{"compound": "tetragonal CdBeSe2", "space_group": "I-42d, #122", "method": "r2SCAN", "elastic constant (C11) [GPa]": 97.0, "elastic constant (C12) [GPa]": 52.0, "elastic constant (C13) [GPa]": 50.8, "elastic constant (C33) [GPa]": 78.9, "elastic constant (C44) [GPa]": 39.5, "elastic constant (C66) [GPa]": 39.3}